Calculations on tetragonal Mg₁₂PdIn₃ in P4/mmm, tetragonal with DFT (r2SCAN) yield a formation energy of -0.16 eV per atom.